crystal	space group	case	theory	remark	result
ScPtAl	Pnma	-	DFT-HSE06	-	average DOS within approximately ±0.4 eV of the Fermi level 0.382 states/eV per atom
CaMnF6	C2/m	(100) surface, 7.8 Å film	DFT-r2SCAN	-	EA 5.94 eV
Ca$_{3}$PClIBr	Pmmm, No. 47	-	DFT-HSE06	-	formation energy -1.88 eV atom⁻¹
L12 TiAl$_{3}$	-	Mo substituting for Ti, 1 out of 8	WC	-	average DOS within approximately ±0.4 eV of the Fermi level 0.596 states/eV per atom
Zr4N3	P-1	Ti substituting for Zr (5-fold site), 1 in 16	DFT-PBEsol	-	average DOS within approximately ±0.4 eV of the Fermi level 0.375 states/eV per atom
HfZr$_{2}$Se$_{3}$Te$_{3}$	Cm, No. 8	two-dimensional (2D) nanosheet, 2-layer slab	r2SCAN+D3(BJ)	-	average distance from each atom to its closest neighbor 2.744 angstrom; thickness d from the bottommost to the topmost atom 10.30 angstrom; average spacing between neighboring layers 6.609 angstrom
gallium aluminum sulfide GaAlS$_{3}$	Pnma, No. 62	(010) surface plane, 3.6 Å thick layer	HISS	doubtful: it includes the strain energy of another functional's geometry	E$_{surf}$ 0.29 J/m²
NbSnS2Se2	P-3m1	-	rVV10	-	average DOS within approximately ±0.4 eV of the Fermi level 0.354 states/eV per atom
L21 ErCu2In	-	-	DFT-PBEsol	-	average DOS within approximately ±0.4 eV of the Fermi level 1.533 states/eV per atom; near-E$_{F}$ spin polarization -72.63 %; largest on-site spin moment 2.610 Bohr magnetons
CuGaSiSe$_{4}$	I-4, No. 82	-	DFT-r2SCAN	-	lattice parameter along the a axis 5.628 angstrom; c 10.28 angstrom
palladium gold selenide Pd$_{2}$AuSe$_{3}$	P-3m1, No. 164	Sb substituting for Au, 1 out of 6	rev-vdW-DF2	-	average DOS within approximately ±0.4 eV of the Fermi level 0.287 states/eV per atom
Ta$_{2}$MoSi$_{2}$C$_{5}$	P3m1, No. 156	-	DFT (LDA)	-	average DOS within approximately ±0.4 eV of the Fermi level 0.438 states/eV per atom